amorphous In-Ga-Zn oxide (In:Ga:Zn = 1:2:1), Ga atom (with a share of the trapped electrons; neighbours O at 1.88, 1.90 and 1.93 Å; nearest metal In at 2.70 Å; 1.42 Å from the defect) at an O vacancy (charge 0; the missing O was bonded to 1 In and 3 Ga; nearest metals Ga at 1.4 Å, In at 2.0 Å, Ga at 2.3 Å, Ga at 2.6 Å and Ga at 3.5 Å); LAK ΔSCF on r²SCAN geometries (remark: not checked against measurements; a learned potential made the glass); Ga 2p BE shift vs. mean Ga BE of the defect-free film: -0.29 eV
Al2O3/cation-terminated In0.5Ga0.5As(001), Ga atom (bonded to 1 O at 1.83 Å and 2 As at 2.45 to 2.47 Å; 3.2 Å from the defect's centre; 0.6 Å into the In0.5Ga0.5As from the interface) at an O vacancy (charge 0; 0.8 Å into the amorphous Al2O3 from the interface) in a stack; HSE06 ΔSCF (remark: atoms' shifts narrowly missed their lab check; one small model of the interface; the alloy is an ordered stand-in; atoms move off their sites); EB(Ga 2p) − ⟨EB⟩(Ga 2p inside defect-free In0.5Ga0.5As): 0.84 eV
w-AlN, B on the Al site complexed with Ga on the Al site, charge 0, atom: Ga with 4 N at 1.92 to 1.99 Å, part of the defect; HSE06 ΔSCF on r²SCAN geometries (remark: such values missed their lab check, which had only other elements); Ga 2p core-level binding energy shift relative to substitutional Ga on the Al site in charge state 0: 0.00 eV
amorphous Ga-Zn oxide (Ga:Zn = 2:1), Ga atom (neighbours O at 1.85, 1.88 and 1.92 Å; H at 1.59 Å; nearest metal Ga at 3.16 Å; 1.59 Å from the defect) at an O vacancy holding one H (charge +1; as H on metal; the missing O was bonded to 2 Ga and 1 Zn; nearest metals Ga at 1.6 Å, Zn at 2.4 Å, Ga at 2.4 Å, Ga at 3.1 Å and Ga at 3.1 Å); r²SCAN ΔSCF (remark: not checked against measurements; a learned potential made the glass; without the cell's charged background, about 0.2 eV higher per unit of positive charge); Ga 2p BE shift vs. mean Ga BE of the defect-free film: 0.56 eV
indium gallium oxide (amorphous, 1 In per 1 Ga), Ga atom (neighbours O at 1.86, 1.89, 1.97 and 2.16 Å; H at 1.65 Å; nearest metal In at 2.90 Å; 1.65 Å from the defect) at an O vacancy holding two H (charge 0; as two H on metals; the missing O was bonded to 2 In and 2 Ga; nearest metals Ga at 2.2 Å, Ga at 2.2 Å, In at 2.3 Å, In at 2.8 Å and In at 3.4 Å); HSE06 ΔSCF on r²SCAN geometries (remark: not checked against measurements; a learned potential made the glass); Ga 2p BE shift vs. mean Ga BE of the defect-free film: -0.35 eV
indium gallium oxide (amorphous, 1 In per 5 Ga), Ga atom (with a share of the trapped electrons; neighbours O at 1.85, 1.89 and 1.91 Å; nearest metal Ga at 2.39 Å; 1.63 Å from the defect) at an O vacancy holding one H (charge -1; as H on metal; the missing O was bonded to 1 In and 2 Ga; nearest metals Ga at 1.4 Å, Ga at 1.6 Å, In at 2.4 Å, Ga at 2.9 Å and Ga at 3.4 Å); r²SCAN ΔSCF (remark: not checked against measurements; a learned potential made the glass; metals trap two of the electrons, and in HSE06 such forms are almost never as stable as charge +1; without the cell's charged background, about 0.2 eV higher per unit of positive charge); Ga 2p BE shift vs. mean Ga BE of the defect-free film: -0.67 eV
a-In–Ga–Zn–O with cation ratio In:Ga:Zn = 1:3:6, Ga atom (with a share of the trapped electrons; neighbours O at 1.86, 1.87 and 1.88 Å; nearest metal Zn at 2.58 Å; 1.71 Å from the defect) at an O vacancy with one H 2.9 Å away (charge -1; as H on metal; the missing O was bonded to 1 Ga and 3 Zn; the metals nearest to the vacant site are Zn at 1.7 Å, Ga at 1.7 Å, Zn at 1.7 Å, Zn at 2.6 Å and Zn at 2.9 Å); LAK ΔSCF on r²SCAN geometries (remark: not checked against measurements; a learned potential made the glass; metals trap two of the electrons, and in HSE06 such forms are almost never as stable as charge +1; without the cell's charged background, about 0.2 eV higher per unit of positive charge); Ga 2p BE shift vs. mean Ga BE of the defect-free film: -0.70 eV
low-density amorphous InGaZnO4 (5.53 g/cm³), metal atom (of those within 4 Å) whose 1s level changes most at interstitial H (charge +1); LAK ΔSCF on r²SCAN geometries (remark: not checked against measurements; a learned potential made the glass; without the cell's charged background, about 0.2 eV higher per unit of positive charge; some sites include a lasting rearrangement of the glass); mean Ga 2p core-level binding-energy shift over 12 Ga sites (relative to the Ga mean in the defect-free film): 0.25 eV; ΔEB(Ga 2p) relative to the Ga average in the defect-free film (minimum of 12 Ga sites): -0.10 eV; maximum ΔEB(Ga 2p) over 12 Ga-occupied sites, referenced to the mean for Ga in the defect-free film: 0.72 eV; avg. ΔBE(Ga 2p) (9 sites bonded to 4 O, vs. mean Ga BE of the defect-free film): 0.30 eV; avg. ΔBE(Ga 2p) (3 sites bonded to 5 O, vs. mean Ga BE of the defect-free film): 0.11 eV; mean In 3d core-level binding-energy shift over 12 In sites (relative to the In mean in the defect-free film): 0.25 eV
β-phase Ga2O3(-201) with an amorphous SiO2 overlayer, Ga atom (bonded to 4 O at 1.78 to 2.08 Å; 4.5 Å from the defect's centre; 1.2 Å into the β-Ga2O3 from the interface) at interstitial H (charge +1; 0.3 Å into the β-Ga2O3 from the interface) in a stack; HSE06 ΔSCF (remark: atoms' shifts narrowly missed their lab check; one small model of the interface; a lower structure may be missing); Ga 2p CLS vs. the mean Ga 2p line in pristine β-Ga2O3: 0.83 eV
bixbyite In2O3 (Ia-3, cubic), Ga on the In site complexed with an In monovacancy, charge -1, on the In site with 6 O at 2.13 to 2.23 Å, atom: Ga with 5 O at 1.88 to 2.12 Å, part of the defect; HSE06 ΔSCF on r²SCAN geometries (remark: such values missed their lab check, which had only other elements); Ga 2p core-level binding energy shift relative to substitutional Ga on the In site in charge state 0: -0.37 eV
a-In–Ga–Zn–O with cation ratio In:Ga:Zn = 3:2:1, Ga atom (neighbours O at 1.86, 1.88, 1.94 and 2.10 Å; H at 1.63 Å; nearest metal Zn at 3.12 Å; 1.63 Å from the defect) at an O vacancy holding one H (charge +1; as H on metal; the missing O was bonded to 1 In, 2 Ga and 1 Zn; nearest metals Ga at 1.8 Å, In at 2.0 Å, Ga at 2.6 Å, Zn at 3.1 Å and Ga at 3.2 Å); LAK ΔSCF on r²SCAN geometries (remark: not checked against measurements; a learned potential made the glass; without the cell's charged background, about 0.2 eV higher per unit of positive charge); Ga 2p BE shift vs. mean Ga BE of the defect-free film: 0.04 eV
Al0.25Ga0.75N grown pseudomorphically on GaN(0001), Ga atom (bonded to 4 N at 1.93 to 1.95 Å; 2.4 Å from the defect's centre; 6.1 Å into the GaN from the interface at the Ga face (0001) of GaN) at interstitial H (charge +1; 5.4 Å into the GaN from the interface at the N face (000-1) of GaN) in a stack; PBEsol ΔSCF on HSE06 geometries (remark: atoms' shifts narrowly missed their lab check; one small model of the interface; the alloy is an ordered stand-in); defect-induced shift in the Ga 2p binding energy of the same atom: 0.36 eV; contribution of final-state screening to the gallium 2p XPS shift compared with the same atom without the defect: 0.01 eV